First-principles data

r2SCAN+D3(BJ) gives Ag₂BaSiTe₂SSe [Cm] (remark: doubtful: it includes the strain energy of another functional's geometry) an E_mix (ref. BaAg₂SiS₃Se and BaAg₂SiTe₃Se, both Cm) of 12.15 meV per atom.